When V_O near the a-SiO2/a-InGaZnO4 interface (1.5 Å into the amorphous SiO2 from interface 2, at a site bonded to 2 Si) is calculated with TASK (remark: one site in one model; shallow levels aren't counted; includes a wider rearrangement of the stack), the only stable charge state within the gap of amorphous InGaZnO4 is 2 e.